Relaxed structures from a DFT study of interstitial F at the coincidence interface of Al-terminated θ-CuAl2(001) with N-terminated WC-type TaN(0001)

They can include metastable forms and reference structures, such as a clean host or a free molecule. Learned potentials proposed many of the starting structures, and made any amorphous part.

A slab (Al70Cu35FN60Ta45), relaxed in r2SCAN with the first 48 atoms held:
211
Lattice="6.0007 6.0007 0 -12.0015 6.0007 0 0 0 35.67" pbc="T T F"
Ta 0.441 1.294 13.439
Ta 2.414 3.296 13.401
Ta -6.003 5.741 13.444
Ta -8.792 6.501 13.379
Ta -3.972 7.672 13.428
Ta -4.737 10.483 13.443
Ta -2.379 2.1 13.466
Ta -5.167 2.895 13.484
Ta -0.363 4.107 13.478
Ta -3.17 4.881 13.535
Ta 4.445 5.267 13.467
Ta 1.62 6.073 13.479
Ta -1.151 6.881 13.515
Ta -6.811 8.509 13.485
Ta -2.006 9.705 13.464
N 0.851 2.896 14.829
N -1.916 3.66 14.823
N -4.884 4.519 14.79
N -7.643 5.353 14.808
N 0.045 5.705 14.819
N -10.351 6.089 14.806
N -2.757 6.54 14.824
N -5.588 7.357 14.766
N 2.057 7.645 14.844
N -8.462 8.091 14.787
N -3.585 9.213 14.848
N -1.157 0.886 14.882
N 2.834 4.846 14.869
N -6.291 10.122 14.871
N -0.752 8.518 15.038
Al -6.489 4.3 15.822
Al -5.239 8.851 15.843
Al -0.708 2.571 15.868
Al 3.184 6.413 15.864
Al -8.789 6.513 15.942
Al -2.411 8.03 15.896
Al -5.866 11.696 15.854
Al 2.431 3.262 15.98
Cu -4.394 6.072 15.993
Al 0.871 7.958 16.275
Cu -2.256 4.601 16.615
Al 0.235 5.35 16.665
Al -6.303 6.619 17.544
Al -4.516 4.263 17.617
Cu -1.063 0.654 17.703
Cu -2.762 2.56 17.84
Cu -3.429 9.233 17.809
Cu -8.434 8.206 17.868
N -1.25 0.968 6.515
N 0.751 2.969 6.51
N -2.046 3.766 6.535
N -4.841 4.563 6.535
N 2.753 4.971 6.513
N -7.643 5.363 6.508
N -0.045 5.766 6.534
N -10.449 6.167 6.499
N -2.842 6.563 6.536
N -5.645 7.365 6.512
N 1.955 7.767 6.533
N -8.447 8.169 6.498
N -0.841 8.562 6.533
N -3.644 9.365 6.512
N -6.45 10.17 6.506
Ta 0.403 1.316 7.564
Ta -2.394 2.115 7.592
Ta -5.192 2.912 7.6
Ta 2.405 3.318 7.561
Ta -0.393 4.114 7.589
Ta -3.191 4.912 7.605
Ta 4.405 5.317 7.573
Ta -5.994 5.714 7.578
Ta 1.607 6.115 7.591
Ta -8.796 6.516 7.553
Ta -1.191 6.912 7.602
Ta -3.994 7.715 7.579
Ta -6.795 8.516 7.566
Ta -1.993 9.714 7.578
Ta -4.796 10.516 7.564
N -1.177 0.893 9.141
N 0.822 2.896 9.135
N 2.827 4.899 9.139
N -7.568 5.285 9.136
N -10.377 6.09 9.124
N -5.571 7.291 9.14
N -8.372 8.095 9.124
N -3.567 9.287 9.14
N -6.373 10.093 9.134
N -1.975 3.694 9.162
N -4.768 4.488 9.163
N 0.028 5.695 9.161
N -2.766 6.486 9.165
N 2.027 7.694 9.161
N -0.768 8.487 9.162
Ta 0.423 1.292 10.541
Ta 2.426 3.295 10.534
Ta -8.775 6.491 10.524
Ta -6.774 8.494 10.546
Ta -4.773 10.489 10.542
Ta -2.374 2.093 10.57
Ta -5.172 2.892 10.581
Ta -0.375 4.094 10.568
Ta -3.172 4.889 10.588
Ta 4.429 5.293 10.554
Ta -5.972 5.692 10.555
Ta 1.628 6.094 10.569
Ta -1.17 6.891 10.585
Ta -3.97 7.686 10.554
Ta -1.968 9.687 10.557
N -1.175 0.89 11.994
N 0.82 2.891 11.978
N -1.98 3.698 12.025
N -4.779 4.498 12.026
N 2.835 4.899 11.992
N -7.58 5.293 11.98
N 0.025 5.701 12.019
N -10.387 6.095 11.968
N -2.763 6.479 12.026
N -5.591 7.309 11.982
N 2.022 7.7 12.018
N -8.379 8.103 11.964
N -0.774 8.499 12.023
N -3.571 9.291 11.986
N -6.373 10.095 11.997
Cu -10.679 7.263 17.718
Cu 2.169 6.394 18.087
Cu -0.379 3.375 18.168
Cu -6.94 3.865 18.199
Cu -6.063 9.097 18.214
Cu -3.803 6.685 18.252
Al -8.802 5.521 18.52
Al 3.869 4.604 18.934
Al -2.333 4.743 19.219
Al -1.676 7.633 19.177
Al -5.511 11.429 19.361
Al 0.303 5.622 19.515
Al 1.736 2.909 19.631
Al -4.397 2.511 19.705
Al -1.51 1.462 19.812
Al -5.57 5.44 19.801
Al -7.324 7.439 19.913
Al -4.346 8.616 19.933
Cu -6.523 3.328 20.642
Cu -0.543 3.553 20.631
Cu 2.416 6.338 20.612
Cu -9.595 6.586 20.593
Cu -3.491 6.413 20.722
Cu -6.486 9.525 20.757
Al -7.613 5.41 21.758
Al 4.472 5.485 21.824
Al 0.407 1.421 21.867
Al -2.659 2.51 21.937
Al -1.496 5.522 21.91
Al -2.537 8.482 21.922
Al -4.476 4.361 21.962
Al 1.45 4.454 21.965
Al -5.625 7.362 22.042
Al 0.404 7.388 21.964
Al -8.662 8.535 22.03
Al -4.496 10.452 21.971
Cu -0.568 3.465 23.036
Cu -6.541 3.456 23.084
Cu -3.535 6.477 23.14
Cu 2.402 6.473 23.147
Cu -9.62 6.442 23.2
Cu -6.567 9.43 23.26
Al -1.576 1.508 24.13
Al -8.569 4.378 24.092
Al 3.317 4.437 24.113
Al -2.62 4.386 24.183
Al -5.539 5.457 24.19
Al 0.315 5.502 24.242
Al -5.787 11.576 24.183
Al -4.599 2.484 24.348
Al 1.438 2.505 24.277
Al -7.559 7.316 24.256
Al -1.554 7.5 24.312
Al -4.534 8.491 24.349
Cu -0.51 3.434 25.509
Cu -6.578 3.56 25.586
Cu -3.576 6.549 25.607
Al -9.74 6.194 25.796
Al 2.542 6.414 25.824
Al -6.815 9.526 25.802
Cu -2.769 2.729 26.14
Al -6.743 5.999 26.449
Al -2.944 9.324 26.51
Al -0.704 0.878 26.558
Cu 2.864 4.159 26.565
Al -1.899 5.104 26.675
Cu 0.528 5.364 26.747
Cu 1.28 2.311 26.791
Al -4.488 4.463 26.803
Cu -1.261 7.5 26.848
Cu -8.292 7.825 26.858
Cu -5.108 8.045 26.949
Cu 1.089 7.948 27.252
Al -5.081 10.5 27.551
Al -0.485 3.364 28.142
Al -6.722 3.676 28.156
Al -3.245 6.925 28.165
Al -8.664 5.734 28.4
Al -2.724 1.929 28.537
Al 4.587 5.272 28.708
Al 1.937 5.641 28.728
Al -6.738 8.532 28.754
Al 2.65 3.039 28.886
Al -0.711 6.109 28.91
Al -11.028 6.915 28.866
Al -5.598 6.068 28.993
Al -2.947 4.483 29.276
F -0.316 0.243 29.969

A slab (Al70Cu35FN60Ta45), relaxed in r2SCAN with the first 48 atoms held:
211
Lattice="6.0007 6.0007 0 -12.0015 6.0007 0 0 0 35.67" pbc="T T F"
Ta 0.441 1.294 13.439
Ta 2.414 3.296 13.401
Ta -6.003 5.741 13.444
Ta -8.792 6.501 13.379
Ta -3.972 7.672 13.428
Ta -4.737 10.483 13.443
Ta -2.379 2.1 13.466
Ta -5.167 2.895 13.484
Ta -0.363 4.107 13.478
Ta -3.17 4.881 13.535
Ta 4.445 5.267 13.467
Ta 1.62 6.073 13.479
Ta -1.151 6.881 13.515
Ta -6.811 8.509 13.485
Ta -2.006 9.705 13.464
N 0.851 2.896 14.829
N -1.916 3.66 14.823
N -4.884 4.519 14.79
N -7.643 5.353 14.808
N 0.045 5.705 14.819
N -10.351 6.089 14.806
N -2.757 6.54 14.824
N -5.588 7.357 14.766
N 2.057 7.645 14.844
N -8.462 8.091 14.787
N -3.585 9.213 14.848
N -1.157 0.886 14.882
N 2.834 4.846 14.869
N -6.291 10.122 14.871
N -0.752 8.518 15.038
Al -6.489 4.3 15.822
Al -5.239 8.851 15.843
Al -0.708 2.571 15.868
Al 3.184 6.413 15.864
Al -8.789 6.513 15.942
Al -2.411 8.03 15.896
Al -5.866 11.696 15.854
Al 2.431 3.262 15.98
Cu -4.394 6.072 15.993
Al 0.871 7.958 16.275
Cu -2.256 4.601 16.615
Al 0.235 5.35 16.665
Al -6.303 6.619 17.544
Al -4.516 4.263 17.617
Cu -1.063 0.654 17.703
Cu -2.762 2.56 17.84
Cu -3.429 9.233 17.809
Cu -8.434 8.206 17.868
N -1.25 0.968 6.515
N 0.751 2.969 6.51
N -2.046 3.766 6.535
N -4.841 4.563 6.535
N 2.753 4.971 6.513
N -7.643 5.363 6.508
N -0.045 5.766 6.534
N -10.449 6.167 6.499
N -2.842 6.563 6.536
N -5.645 7.365 6.512
N 1.955 7.767 6.533
N -8.447 8.169 6.498
N -0.841 8.562 6.533
N -3.644 9.365 6.512
N -6.45 10.17 6.506
Ta 0.403 1.316 7.565
Ta -2.394 2.114 7.592
Ta -5.192 2.912 7.6
Ta 2.405 3.318 7.561
Ta -0.393 4.114 7.59
Ta -3.191 4.912 7.605
Ta 4.405 5.317 7.573
Ta -5.994 5.714 7.578
Ta 1.607 6.115 7.591
Ta -8.796 6.516 7.553
Ta -1.191 6.912 7.603
Ta -3.994 7.715 7.579
Ta -6.795 8.516 7.566
Ta -1.993 9.714 7.578
Ta -4.796 10.516 7.564
N -1.177 0.893 9.141
N 0.822 2.896 9.135
N 2.827 4.899 9.14
N -7.568 5.285 9.136
N -10.377 6.09 9.124
N -5.571 7.291 9.14
N -8.372 8.095 9.125
N -3.567 9.287 9.14
N -6.373 10.092 9.134
N -1.975 3.694 9.162
N -4.768 4.488 9.163
N 0.027 5.695 9.161
N -2.766 6.486 9.165
N 2.027 7.694 9.161
N -0.768 8.487 9.162
Ta 0.423 1.292 10.542
Ta 2.426 3.295 10.535
Ta -8.775 6.49 10.525
Ta -6.774 8.494 10.547
Ta -4.773 10.489 10.542
Ta -2.374 2.093 10.571
Ta -5.172 2.892 10.581
Ta -0.375 4.093 10.568
Ta -3.172 4.889 10.588
Ta 4.429 5.293 10.554
Ta -5.972 5.692 10.555
Ta 1.628 6.094 10.569
Ta -1.17 6.891 10.585
Ta -3.97 7.686 10.554
Ta -1.968 9.687 10.557
N -1.175 0.89 11.993
N 0.82 2.891 11.978
N -1.98 3.698 12.025
N -4.779 4.498 12.026
N 2.834 4.899 11.992
N -7.58 5.293 11.98
N 0.025 5.701 12.019
N -10.387 6.095 11.968
N -2.763 6.479 12.026
N -5.59 7.309 11.982
N 2.022 7.7 12.018
N -8.379 8.103 11.964
N -0.774 8.499 12.023
N -3.571 9.29 11.986
N -6.373 10.095 11.997
Cu -10.684 7.273 17.715
Cu 2.148 6.402 18.078
Cu -0.386 3.384 18.169
Cu -6.935 3.867 18.222
Cu -3.79 6.681 18.248
Cu -6.061 9.097 18.196
Al -8.801 5.528 18.522
Al 3.867 4.604 18.89
Al -2.345 4.724 19.231
Al -1.689 7.651 19.227
Al -5.502 11.43 19.344
Al 0.284 5.636 19.515
Al 1.735 2.917 19.621
Al -4.431 2.527 19.703
Al -1.495 1.48 19.808
Al -5.57 5.437 19.815
Al -7.323 7.438 19.911
Al -4.363 8.589 19.93
Cu -0.537 3.563 20.631
Cu 2.416 6.34 20.582
Cu -9.589 6.592 20.599
Cu -6.54 3.354 20.69
Cu -3.489 6.398 20.725
Cu -6.491 9.54 20.706
Al -7.61 5.431 21.825
Al 4.481 5.496 21.78
Al 0.426 1.448 21.867
Al -2.677 2.549 21.904
Al -1.495 5.514 21.923
Al -4.473 10.466 21.938
Al -4.527 4.371 22.027
Al 1.459 4.438 21.958
Al -5.639 7.349 22.033
Al 0.39 7.395 21.957
Al -8.63 8.521 22.038
Al -2.554 8.48 21.951
Cu -0.563 3.465 23.041
Cu -6.564 3.447 23.146
Cu -3.544 6.443 23.129
Cu 2.394 6.46 23.099
Cu -9.595 6.448 23.22
Cu -6.547 9.471 23.207
Al -1.644 1.543 24.079
Al 3.326 4.416 24.055
Al -5.781 11.636 24.078
Al -8.551 4.417 24.201
Al -2.637 4.356 24.198
Al 0.335 5.46 24.246
Al -4.516 8.485 24.236
Al -4.617 2.439 24.343
Al 1.465 2.486 24.341
Al -7.524 7.348 24.304
Al -1.566 7.451 24.342
Al -5.58 5.46 24.384
Cu -0.533 3.381 25.548
Cu -3.568 6.492 25.569
Cu -6.606 3.399 25.658
Al 2.554 6.35 25.847
Al -6.703 9.759 25.825
Al -9.919 6.018 25.956
Cu -2.871 2.718 26.154
Cu -5.767 7.465 26.292
Al -0.718 0.957 26.411
Cu 2.821 4.051 26.443
Al -3.168 9.196 26.48
Cu 0.482 5.31 26.73
Al -7.326 5.481 26.722
Cu -8.22 7.784 26.702
Al -1.972 5.024 26.757
Cu 1.331 2.188 26.87
Al -4.642 4.428 26.877
Cu -1.52 7.417 26.936
Cu 0.967 7.807 27.155
Al -3.83 6.904 28.024
Al -5.338 9.493 28.141
Al -0.364 3.332 28.236
Al 4.504 5.127 28.211
Al -0.791 9.259 28.419
Al -2.663 1.731 28.468
Al -9.07 4.945 28.679
Al 1.909 5.408 28.734
Al -11.226 6.55 28.677
Al 2.842 2.861 28.8
Al -6.775 7.313 28.796
Al -0.689 6.149 28.909
Al -2.755 4.41 29.337
Al -5.273 5.197 29.467
F -2.156 9.694 29.667

A slab (Al70Cu35FN60Ta45), relaxed in r2SCAN with the first 48 atoms held:
211
Lattice="6.0007 6.0007 0 -12.0015 6.0007 0 0 0 35.67" pbc="T T F"
Ta 0.441 1.294 13.439
Ta 2.414 3.296 13.401
Ta -6.003 5.741 13.444
Ta -8.792 6.501 13.379
Ta -3.972 7.672 13.428
Ta -4.737 10.483 13.443
Ta -2.379 2.1 13.466
Ta -5.167 2.895 13.484
Ta -0.363 4.107 13.478
Ta -3.17 4.881 13.535
Ta 4.445 5.267 13.467
Ta 1.62 6.073 13.479
Ta -1.151 6.881 13.515
Ta -6.811 8.509 13.485
Ta -2.006 9.705 13.464
N 0.851 2.896 14.829
N -1.916 3.66 14.823
N -4.884 4.519 14.79
N -7.643 5.353 14.808
N 0.045 5.705 14.819
N -10.351 6.089 14.806
N -2.757 6.54 14.824
N -5.588 7.357 14.766
N 2.057 7.645 14.844
N -8.462 8.091 14.787
N -3.585 9.213 14.848
N -1.157 0.886 14.882
N 2.834 4.846 14.869
N -6.291 10.122 14.871
N -0.752 8.518 15.038
Al -6.489 4.3 15.822
Al -5.239 8.851 15.843
Al -0.708 2.571 15.868
Al 3.184 6.413 15.864
Al -8.789 6.513 15.942
Al -2.411 8.03 15.896
Al -5.866 11.696 15.854
Al 2.431 3.262 15.98
Cu -4.394 6.072 15.993
Al 0.871 7.958 16.275
Cu -2.256 4.601 16.615
Al 0.235 5.35 16.665
Al -6.303 6.619 17.544
Al -4.516 4.263 17.617
Cu -1.063 0.654 17.703
Cu -2.762 2.56 17.84
Cu -3.429 9.233 17.809
Cu -8.434 8.206 17.868
N -1.25 0.968 6.515
N 0.751 2.969 6.51
N -2.046 3.766 6.535
N -4.841 4.563 6.535
N 2.753 4.971 6.513
N -7.643 5.363 6.508
N -0.045 5.766 6.534
N -10.449 6.167 6.499
N -2.842 6.563 6.536
N -5.645 7.365 6.512
N 1.955 7.767 6.533
N -8.447 8.169 6.498
N -0.841 8.562 6.533
N -3.644 9.365 6.512
N -6.45 10.17 6.506
Ta 0.403 1.316 7.564
Ta -2.394 2.114 7.592
Ta -5.192 2.912 7.6
Ta 2.405 3.318 7.561
Ta -0.393 4.114 7.589
Ta -3.191 4.912 7.605
Ta 4.405 5.317 7.573
Ta -5.994 5.714 7.578
Ta 1.607 6.115 7.591
Ta -8.796 6.516 7.553
Ta -1.191 6.912 7.603
Ta -3.994 7.715 7.579
Ta -6.795 8.516 7.566
Ta -1.993 9.714 7.578
Ta -4.796 10.516 7.564
N -1.177 0.893 9.141
N 0.822 2.896 9.135
N 2.827 4.899 9.139
N -7.568 5.285 9.136
N -10.377 6.09 9.124
N -5.571 7.291 9.14
N -8.372 8.095 9.125
N -3.567 9.287 9.14
N -6.373 10.092 9.134
N -1.975 3.694 9.162
N -4.768 4.488 9.163
N 0.027 5.695 9.161
N -2.766 6.486 9.165
N 2.027 7.694 9.161
N -0.768 8.487 9.162
Ta 0.423 1.292 10.541
Ta 2.426 3.294 10.535
Ta -8.775 6.49 10.525
Ta -6.774 8.494 10.546
Ta -4.773 10.489 10.542
Ta -2.374 2.093 10.57
Ta -5.172 2.892 10.581
Ta -0.375 4.093 10.568
Ta -3.172 4.889 10.588
Ta 4.429 5.293 10.554
Ta -5.971 5.692 10.555
Ta 1.628 6.094 10.569
Ta -1.17 6.891 10.585
Ta -3.97 7.686 10.554
Ta -1.968 9.687 10.557
N -1.175 0.89 11.993
N 0.82 2.891 11.978
N -1.98 3.698 12.025
N -4.779 4.498 12.026
N 2.835 4.899 11.992
N -7.58 5.293 11.98
N 0.025 5.701 12.019
N -10.387 6.095 11.968
N -2.763 6.479 12.026
N -5.59 7.309 11.982
N 2.022 7.7 12.018
N -8.379 8.103 11.964
N -0.774 8.499 12.023
N -3.571 9.291 11.986
N -6.373 10.095 11.997
Cu -10.682 7.276 17.722
Cu 2.153 6.402 18.075
Cu -0.39 3.387 18.164
Cu -6.931 3.858 18.217
Cu -3.801 6.683 18.249
Cu -6.061 9.091 18.197
Al -8.784 5.525 18.523
Al 3.873 4.613 18.902
Al -2.346 4.736 19.223
Al -1.695 7.643 19.212
Al -5.489 11.417 19.323
Al 0.285 5.644 19.512
Al 1.728 2.934 19.612
Al -4.451 2.52 19.685
Al -1.483 1.474 19.808
Al -5.58 5.435 19.812
Al -7.317 7.442 19.915
Al -4.367 8.592 19.932
Cu -0.544 3.573 20.62
Cu 2.419 6.35 20.578
Cu -9.592 6.607 20.577
Cu -6.556 3.353 20.679
Cu -3.507 6.398 20.724
Cu -6.493 9.549 20.71
Al -7.621 5.439 21.828
Al 4.482 5.504 21.793
Al 0.422 1.452 21.863
Al -2.684 2.557 21.891
Al -1.508 5.53 21.904
Al 0.391 7.397 21.948
Al -2.57 8.478 21.94
Al -4.479 10.473 21.934
Al -4.539 4.378 22.026
Al 1.476 4.441 21.951
Al -5.648 7.363 22.041
Al -8.627 8.536 22.044
Cu -0.567 3.479 23.014
Cu -6.59 3.453 23.119
Cu -3.559 6.455 23.137
Cu 2.401 6.467 23.094
Cu -9.599 6.457 23.187
Cu -6.542 9.475 23.217
Al -1.631 1.552 24.062
Al 3.377 4.432 24.095
Al -5.768 11.636 24.101
Al -8.604 4.428 24.206
Al -2.634 4.367 24.177
Al 0.333 5.487 24.187
Al -4.618 2.458 24.336
Al 1.474 2.495 24.315
Al -5.614 5.475 24.347
Al -7.566 7.394 24.328
Al -1.588 7.443 24.327
Al -4.54 8.491 24.268
Cu -0.529 3.436 25.493
Cu -6.65 3.398 25.585
Cu -3.599 6.516 25.595
Al 2.531 6.384 25.81
Al -6.598 9.767 25.953
Al -9.998 5.986 26.092
Cu -2.816 2.723 26.17
Cu -5.787 7.403 26.285
Al -0.737 0.95 26.388
Cu 2.825 4.106 26.465
Al -3.207 9.193 26.526
Al -7.359 5.499 26.643
Al -2.013 5.039 26.716
Cu 0.411 5.432 26.66
Cu -8.253 7.819 26.738
Cu 1.29 2.251 26.796
Al -4.68 4.465 26.832
Cu -1.529 7.413 26.917
Cu 0.994 7.891 27.101
Al -0.405 3.443 28.148
Al -3.771 6.874 28.109
Al -0.769 9.269 28.197
Al 4.515 5.088 28.281
Al -4.828 10.354 28.315
Al -2.608 1.715 28.521
Al -6.547 8.316 28.602
Al 1.84 5.524 28.663
Al 0.487 0.951 28.813
Al 2.682 2.979 28.814
Al -8.78 6.326 28.813
Al -0.817 6.111 28.919
Al -6.006 5.712 29.067
Al -2.973 4.306 29.175
F -6.471 3.999 29.822

A slab (Al70Cu35FN60Ta45), relaxed in r2SCAN with the first 48 atoms held:
211
Lattice="6.0007 6.0007 0 -12.0015 6.0007 0 0 0 35.67" pbc="T T F"
Ta 0.441 1.294 13.439
Ta 2.414 3.296 13.401
Ta -6.003 5.741 13.444
Ta -8.792 6.501 13.379
Ta -3.972 7.672 13.428
Ta -4.737 10.483 13.443
Ta -2.379 2.1 13.466
Ta -5.167 2.895 13.484
Ta -0.363 4.107 13.478
Ta -3.17 4.881 13.535
Ta 4.445 5.267 13.467
Ta 1.62 6.073 13.479
Ta -1.151 6.881 13.515
Ta -6.811 8.509 13.485
Ta -2.006 9.705 13.464
N 0.851 2.896 14.829
N -1.916 3.66 14.823
N -4.884 4.519 14.79
N -7.643 5.353 14.808
N 0.045 5.705 14.819
N -10.351 6.089 14.806
N -2.757 6.54 14.824
N -5.588 7.357 14.766
N 2.057 7.645 14.844
N -8.462 8.091 14.787
N -3.585 9.213 14.848
N -1.157 0.886 14.882
N 2.834 4.846 14.869
N -6.291 10.122 14.871
N -0.752 8.518 15.038
Al -6.489 4.3 15.822
Al -5.239 8.851 15.843
Al -0.708 2.571 15.868
Al 3.184 6.413 15.864
Al -8.789 6.513 15.942
Al -2.411 8.03 15.896
Al -5.866 11.696 15.854
Al 2.431 3.262 15.98
Cu -4.394 6.072 15.993
Al 0.871 7.958 16.275
Cu -2.256 4.601 16.615
Al 0.235 5.35 16.665
Al -6.303 6.619 17.544
Al -4.516 4.263 17.617
Cu -1.063 0.654 17.703
Cu -2.762 2.56 17.84
Cu -3.429 9.233 17.809
Cu -8.434 8.206 17.868
N -1.25 0.968 6.515
N 0.751 2.969 6.51
N -2.046 3.766 6.535
N -4.841 4.563 6.535
N 2.753 4.971 6.513
N -7.643 5.363 6.508
N -0.045 5.766 6.534
N -10.449 6.167 6.499
N -2.842 6.563 6.536
N -5.645 7.365 6.512
N 1.956 7.767 6.533
N -8.447 8.169 6.498
N -0.841 8.562 6.533
N -3.644 9.365 6.512
N -6.45 10.17 6.506
Ta 0.403 1.316 7.564
Ta -2.394 2.114 7.592
Ta -5.192 2.912 7.6
Ta 2.405 3.318 7.561
Ta -0.393 4.114 7.589
Ta -3.191 4.912 7.605
Ta 4.405 5.317 7.573
Ta -5.994 5.714 7.578
Ta 1.607 6.115 7.591
Ta -8.796 6.516 7.553
Ta -1.191 6.912 7.603
Ta -3.994 7.715 7.578
Ta -6.795 8.516 7.566
Ta -1.993 9.714 7.578
Ta -4.796 10.516 7.564
N -1.177 0.893 9.141
N 0.822 2.896 9.135
N 2.827 4.899 9.14
N -7.568 5.285 9.136
N -10.377 6.09 9.124
N -5.571 7.291 9.14
N -8.372 8.095 9.125
N -3.567 9.287 9.14
N -6.373 10.092 9.134
N -1.975 3.694 9.162
N -4.768 4.488 9.163
N 0.027 5.695 9.161
N -2.765 6.486 9.165
N 2.027 7.694 9.161
N -0.768 8.487 9.162
Ta 0.423 1.292 10.541
Ta 2.426 3.294 10.535
Ta -8.775 6.49 10.525
Ta -6.774 8.494 10.546
Ta -4.773 10.489 10.542
Ta -2.374 2.093 10.571
Ta -5.172 2.892 10.581
Ta -0.375 4.093 10.568
Ta -3.172 4.889 10.588
Ta 4.429 5.293 10.554
Ta -5.971 5.692 10.555
Ta 1.628 6.094 10.569
Ta -1.17 6.891 10.585
Ta -3.97 7.686 10.554
Ta -1.968 9.687 10.557
N -1.175 0.89 11.993
N 0.82 2.891 11.978
N -1.981 3.698 12.025
N -4.779 4.498 12.026
N 2.835 4.899 11.992
N -7.58 5.293 11.98
N 0.025 5.701 12.019
N -10.387 6.095 11.968
N -2.764 6.479 12.026
N -5.59 7.309 11.982
N 2.022 7.7 12.018
N -8.379 8.102 11.964
N -0.774 8.499 12.023
N -3.571 9.29 11.986
N -6.373 10.095 11.997
Cu -10.681 7.264 17.717
Cu 2.145 6.409 18.073
Cu -0.391 3.385 18.165
Cu -6.933 3.862 18.226
Cu -6.062 9.091 18.195
Cu -3.796 6.683 18.258
Al -8.796 5.524 18.525
Al 3.858 4.611 18.891
Al -2.345 4.739 19.225
Al -1.694 7.652 19.236
Al -5.504 11.425 19.338
Al 0.283 5.64 19.506
Al 1.721 2.912 19.603
Al -4.45 2.546 19.701
Al -1.493 1.485 19.804
Al -5.569 5.427 19.823
Al -7.316 7.435 19.91
Al -4.363 8.591 19.932
Cu -0.55 3.574 20.625
Cu 2.407 6.371 20.569
Cu -9.597 6.588 20.595
Cu -6.552 3.359 20.715
Cu -3.501 6.398 20.743
Cu -6.503 9.544 20.7
Al -7.602 5.441 21.808
Al 4.457 5.502 21.759
Al 0.41 1.454 21.854
Al -2.683 2.576 21.895
Al 1.457 4.448 21.91
Al -1.506 5.524 21.923
Al -4.486 10.435 21.936
Al 0.386 7.399 21.959
Al -8.653 8.52 22.015
Al -2.552 8.457 21.967
Al -4.534 4.388 22.057
Al -5.633 7.365 22.05
Cu -0.561 3.475 23.035
Cu 2.4 6.469 23.078
Cu -6.551 3.437 23.18
Cu -9.617 6.421 23.187
Cu -3.543 6.453 23.163
Cu -6.579 9.459 23.204
Al 3.283 4.403 24.033
Al -5.864 11.64 24.02
Al -1.673 1.597 24.082
Al -8.565 4.354 24.133
Al -2.605 4.393 24.246
Al 0.343 5.471 24.166
Al 1.436 2.464 24.334
Al -7.574 7.353 24.269
Al -4.529 8.508 24.302
Al -4.591 2.462 24.352
Al -5.597 5.48 24.399
Al -1.577 7.447 24.417
Cu -0.5 3.431 25.569
Cu -3.616 6.495 25.608
Cu -6.623 3.453 25.681
Al -9.852 6.005 25.739
Al 2.515 6.353 25.808
Al -6.779 9.755 25.837
Cu -2.812 2.696 26.18
Cu -5.881 7.462 26.164
Al -0.755 0.822 26.337
Cu 2.541 4.012 26.383
Cu 0.287 5.579 26.612
Al -3.037 9.439 26.584
Cu -8.292 7.807 26.706
Cu 1.275 1.955 26.868
Al -4.637 4.457 26.9
Al -2.065 5.013 26.886
Al -7.232 5.548 26.936
Cu -1.612 7.46 26.981
Cu 0.992 7.903 27.071
Al -4.046 7.274 27.962
Al -0.116 3.55 28.13
Al -5.153 9.981 28.1
Al 4.344 4.987 28.18
Al -9.383 6.148 28.45
Al -0.666 9.262 28.385
Al -2.589 1.776 28.515
Al 1.774 5.607 28.618
Al -6.74 7.846 28.7
Al 2.614 2.94 28.798
Al 0.079 0.959 28.895
Al -0.819 6.215 28.99
Al -3.139 4.832 29.38
Al -5.686 5.517 29.405
F -3.036 3.042 29.795
